r²SCAN+rVV10 run on charge-compensated Sr-doped tetragonal ZrO₂ (P42/nmc) with Sr on 3.12% of cation sites and vacancies on 1.56% of O sites, σ = 0, single SQS configuration, Zr₃₁SrO₆₃ (remark: not checked against measurements) finished: average high-frequency dielectric constant ε∞ = 5.04
hybrid DFT (HSE06) run on tetragonal (P42/nmc) Hf0.5Zr0.5O2 with N on 1.56% of the anion sites and F on 1.56% of the anion sites, σ = 0, single SQS configuration, Hf₁₆Zr₁₆O₆₂NF (remark: not checked against measurements; the tetragonal cell is distorted, and is tetragonal only on average) finished: average high-frequency dielectric constant ε∞ = 4.53
DFT (LDA) run on oxygen-deficient tetragonal Hf₀.₅Zr₀.₅O₂ (P42/nmc), 4.69% of O sites vacant with no charge compensation, σ = 0, single SQS configuration, Hf₁₆Zr₁₆O₆₁ (remark: not checked against measurements) finished: average high-frequency dielectric constant ε∞ = 6.35
DFT (PBEsol) run on t-ZrO₂ (P42/nmc), in-plane cell vectors of the polar phase's (011) plane scaled by +3% biaxial strain, own orientation of lowest energy (remark: not checked against measurements; the tetragonal cell is distorted, and is tetragonal only on average) finished: average high-frequency dielectric constant ε∞ = 5.44
hybrid DFT (HSE06) run on polar orthorhombic (Pca21) ZrO2 with Sc on 3.12% of the cation sites and Ta on 3.12% of the cation sites, stress-free, one quasi-random Zr30ScTaO64 cell (remark: not checked against measurements) finished: average high-frequency dielectric constant ε∞ = 4.69
hybrid DFT (HSE06) run on P21/c ZrO₂ with 3.12% of the cations replaced by Ca and 3.12% by Mo, σ = 0, single SQS configuration, Zr₃₀CaMoO₆₄ (remark: not checked against measurements) finished: average high-frequency dielectric constant ε∞ = 4.56
r²SCAN+rVV10 run on Gd,Sc-codoped polar orthorhombic (Pca2_1) HfO₂ with Gd on 3.12% and Sc on 3.12% of the cation sites and compensating vacancies on 1.56% of the O sites, σ = 0, single SQS configuration, Hf₃₀GdScO₆₃ (remark: not checked against measurements) finished: average high-frequency dielectric constant ε∞ = 4.68
DFT (LDA) run on (Zn, W)-codoped t-ZrO₂ (P42/nmc) with dopants on 3.12% and 3.12% of cation sites, respectively, σ = 0, single SQS configuration, Zr₃₀ZnWO₆₄ (remark: not checked against measurements) finished: average high-frequency dielectric constant ε∞ = 5.62